When a ZrCoNiSi2(100) slab [I-4m2, No. 119] (thickness t = 5.6 Å) is calculated with GGA-PBEsol, the DOS near E_F (about ±0.2 eV) is 0.965 states/eV per atom, the DOS spin polarization near E_F is -5.91 % and the largest single-site spin moment (m_max) is 0.246 Bohr magnetons.

We ran DFT-LDA on an alpha-MoSi2(001) slab [I4/mmm, No. 139] (thickness t = 11.8 Å) and found that its DOS near E_F (about ±0.2 eV) is 0.384 states/eV per atom.

We ran DFT-LDA on a 2D sheet of TiMoS4 [Cm, No. 8] (2 ML) and found that its DOS near E_F (about ±0.2 eV) is 0.558 states/eV per atom.

When a 2D sheet of MoTe2 [P21/m, No. 11] (1L) is calculated with r2SCAN+rVV10 (remark: doubtful: the average over energy may be far from the value at the Fermi level itself, and can even change the other way), the DOS near E_F (about ±0.2 eV) is 0.176 states/eV per atom.